Simulation summary

Task: estimate the r²SCAN ΔSCF result for a Ga atom (with a share of the trapped electrons; neighbours O at 1.85, 1.97 and 2.00 Å; nearest metal Zn at 2.40 Å; 1.68 Å from the defect) at an O vacancy (charge 0; the missing O was bonded to 2 Ga and 1 Zn; nearest metals Zn at 1.4 Å, Ga at 1.7 Å, Ga at 3.0 Å, Ga at 3.1 Å and Ga at 3.4 Å) in non-crystalline Ga-Zn oxide of metal composition Ga:Zn = 1:1 (remark: not checked against measurements; a learned potential made the glass).
Answer: core-electron binding energy shift ΔCEBE of Ga 2p from the Ga mean in the defect-free film -0.74 eV

Task: estimate the r²SCAN ΔSCF result for a Ga atom (with a share of the trapped electrons; neighbours O at 1.88, 1.92 and 1.93 Å; nearest metal Ga at 2.78 Å; 1.42 Å from the defect) at an O vacancy (charge 0; the missing O was bonded to 3 Ga; nearest metals Ga at 1.4 Å, Ga at 1.7 Å, Ga at 2.5 Å, Ga at 3.3 Å and Ga at 3.4 Å) in a-Ga₂O₃ (remark: not checked against measurements; a learned potential made the glass).
Answer: core-electron binding energy shift ΔCEBE of Ga 2p from the Ga mean in the defect-free film -0.35 eV

Q: What does r²SCAN ΔSCF give for a Ga atom (neighbours O at 1.82, 1.84, 1.86 and 1.90 Å; nearest metal Ga at 3.02 Å; 2.58 Å from the defect) at interstitial H (charge +1; as a hydroxyl; nearest metals Ga at 2.4 Å, Zn at 2.5 Å, Ga at 2.5 Å, Ga at 2.6 Å and Zn at 3.3 Å) in non-crystalline Ga-Zn oxide of metal composition Ga:Zn = 2:1 (remark: not checked against measurements; a learned potential made the glass; without the cell's charged background, about 0.2 eV higher per unit of positive charge)?
A: The core-electron binding energy shift ΔCEBE of Ga 2p from the Ga mean in the defect-free film is 0.73 eV.

Q: What does r²SCAN ΔSCF give for a metal with a share of the trapped electrons at interstitial H (charge -1; with two electrons trapped on metals) in non-crystalline Ga-Zn oxide of metal composition Ga:Zn = 1:5 (remark: not checked against measurements; a learned potential made the glass; without the cell's charged background, about 0.2 eV higher per unit of positive charge; some sites may ionize in a larger cell; most sites include a lasting rearrangement of the glass; most sites are probably less stable than at charge +1)?
A: The Ga 2p binding energy minus its mean value in the defect-free film (averaged over 11 Ga sites) is -0.52 eV, the lowest Ga 2p chemical shift from the mean gallium binding energy in the defect-free film (11 sites where the atom is gallium) is -1.02 eV and the Eb(Ga 2p, highest of 11 Ga sites) − Eb(Ga 2p, defect-free film mean) is -0.20 eV.

Task: estimate the r²SCAN ΔSCF result for a Ga atom (with a share of the trapped electrons; neighbours O at 1.90, 1.95 and 1.97 Å; nearest metal Ga at 2.46 Å; 1.67 Å from the defect) at an O vacancy (charge 0; the missing O was bonded to 3 Ga; nearest metals Ga at 1.4 Å, Ga at 1.7 Å, Ga at 2.0 Å, Ga at 3.3 Å and Ga at 3.7 Å) in amorphous In-Ga-Zn oxide (In:Ga:Zn = 1:4:1) (remark: not checked against measurements; a learned potential made the glass; includes a lasting rearrangement of the glass).
Answer: core-electron binding energy shift ΔCEBE of Ga 2p from the Ga mean in the defect-free film 0.15 eV

Q: What does r²SCAN ΔSCF give for the (N_P–Mg_Ga) defect complex in GaP (charge -1, atom: Ga with 1 N at 2.00 Å and 3 P at 2.38 to 2.42 Å, 2.0 Å from the defect) (remark: such values missed their lab check, which had only other elements; one k-point can split like atoms by about 0.3 eV)?
A: The ΔBE(Ga 2p) vs. defect-free bulk is -0.10 eV, the initial-state Ga 2p binding-energy shift with respect to the pristine crystal is -0.25 eV and the final-state term of the Ga 2p CLS (referenced to the defect-free bulk) is 0.15 eV.

Q: What does HSE06 ΔSCF on r²SCAN geometries give for a Ga atom (neighbours O at 1.83, 1.83 and 1.84 Å; H at 1.57 Å; nearest metal Ga at 2.96 Å; 1.57 Å from the defect) at interstitial H (charge -1; as H on metal; nearest metals Ga at 1.6 Å, Zn at 1.8 Å, Ga at 2.9 Å, Ga at 3.2 Å and In at 3.4 Å) in a-InGaZnO (In:Ga:Zn = 3:2:1) (remark: not checked against measurements; a learned potential made the glass; usually not the lowest form at this charge; without the cell's charged background, about 0.2 eV higher per unit of positive charge)?
A: The core-electron binding energy shift ΔCEBE of Ga 2p from the Ga mean in the defect-free film is -0.18 eV.

Q: What does r²SCAN ΔSCF give for a Ga atom (with a share of the trapped electrons; neighbours O at 1.84 and 2.07 Å; nearest metal In at 2.75 Å; 0.8 Å from the defect) at an O vacancy with one H 2.7 Å away (charge -1; as H on metal; the missing O was bonded to 1 In and 2 Ga; the metals nearest to the vacant site are Ga at 0.8 Å, In at 2.3 Å, Ga at 2.8 Å, Ga at 3.2 Å and Ga at 3.5 Å) in non-crystalline In-Ga oxide of metal composition In:Ga = 1:2 (remark: not checked against measurements; a learned potential made the glass; metals trap two of the electrons, and in HSE06 such forms are almost never as stable as charge +1; without the cell's charged background, about 0.2 eV higher per unit of positive charge)?
A: The core-electron binding energy shift ΔCEBE of Ga 2p from the Ga mean in the defect-free film is -0.25 eV.

Task: estimate the HSE06 ΔSCF on r²SCAN geometries result for Taᵢ in GaN (charge +3, atom: Ga with 3 N at 1.93 to 2.01 Å, 1 Ta at 2.42 Å and 5 Ga at 2.45 to 2.49 Å, part of the defect) (remark: such values missed their lab check, which had only other elements; metastable, as the same atoms form a lower defect).
Answer: ΔBE(Ga 2p) vs. defect-free bulk 1.49 eV

Q: What does r²SCAN ΔSCF give for a metal with a share of the trapped electrons at interstitial H (charge -1; with two electrons trapped on metals) in low-density non-crystalline InGaZnO₄ (mass density 4.75 g/cm³) (remark: not checked against measurements; a learned potential made the glass; without the cell's charged background, about 0.2 eV higher per unit of positive charge; some sites may ionize in a larger cell; some sites aren't minima in HSE06; most sites include a lasting rearrangement of the glass; most sites are probably less stable than at charge +1)?
A: The Ga 2p binding energy minus its mean value in the defect-free film (averaged over 6 Ga sites) is -0.76 eV, the lowest Ga 2p chemical shift from the mean gallium binding energy in the defect-free film (6 sites where the atom is gallium) is -1.06 eV and the Eb(Ga 2p, highest of 6 Ga sites) − Eb(Ga 2p, defect-free film mean) is -0.52 eV.

Task: estimate the r²SCAN ΔSCF result for a Ga atom (with a share of the trapped electrons; neighbours O at 1.84, 1.86 and 1.92 Å; nearest metal Ga at 2.42 Å; 2.21 Å from the defect) at an O vacancy (charge 0; the missing O was bonded to 3 Ga; nearest metals Ga at 1.7 Å, Ga at 2.2 Å, Ga at 2.2 Å, Ga at 3.4 Å and Ga at 3.5 Å) in non-crystalline In-Ga oxide of metal composition In:Ga = 1:5 (remark: not checked against measurements; a learned potential made the glass; includes a lasting rearrangement of the glass).
Answer: core-electron binding energy shift ΔCEBE of Ga 2p from the Ga mean in the defect-free film -0.79 eV

Task: estimate the PBEsol ΔSCF on HSE06 geometries result for a Ga atom (bonded to 5 O at 1.87 to 2.07 Å; bonded to the added O; 2.9 Å into the amorphous InGaZnO4 from the interface) at interstitial O (charge -2; 4.4 Å into the amorphous InGaZnO4 from the interface) in a stack of amorphous SiO2 on amorphous InGaZnO4 (remark: atoms' shifts narrowly missed their lab check; one small model of the interface; atoms move off their sites).
Answer: core-level shift (CLS) of Ga 2p from its mean binding energy inside the pristine (defect-free) amorphous InGaZnO₄ -0.86 eV, initial-state Ga 2p CLS vs. the mean line of the defect-free a-InGaZnO₄ interior -0.94 eV and core-hole relaxation contribution to the Ga 2p chemical shift vs. the defect-free a-InGaZnO₄ interior average 0.08 eV

Task: estimate the r²SCAN ΔSCF result for a Ga atom (neighbours O at 1.84, 1.86, 1.87 and 1.94 Å; H at 1.89 Å; nearest metal In at 3.02 Å; 1.89 Å from the defect) at interstitial H (charge -1; as H on metal; nearest metals Ga at 1.9 Å, Ga at 2.0 Å, In at 2.0 Å, Zn at 2.6 Å and In at 3.3 Å) in a-InGaZnO (In:Ga:Zn = 2:3:1) (remark: not checked against measurements; a learned potential made the glass; usually not the lowest form at this charge; without the cell's charged background, about 0.2 eV higher per unit of positive charge).
Answer: core-electron binding energy shift ΔCEBE of Ga 2p from the Ga mean in the defect-free film 0.02 eV

Task: estimate the r²SCAN ΔSCF on HSE06 geometries result for a Ga atom (bonded to 3 N at 1.95 to 2.00 Å; 1.9 Å from the defect's centre; 3.5 Å into the GaN from the interface at the Ga face (0001) of GaN) at an N vacancy (charge 0; spin moment 1 μB; 4.2 Å into the GaN from the interface at the Ga face (0001) of GaN) in a stack of Al₀.₂₅Ga₀.₇₅N/GaN(0001) with the Al₀.₂₅Ga₀.₇₅N coherently strained to the substrate (remark: atoms' shifts narrowly missed their lab check; one small model of the interface; the alloy is an ordered stand-in; the mean of any spin-split line).
Answer: EB(Ga 2p, with defect) − EB(Ga 2p, same atom without defect) -0.25 eV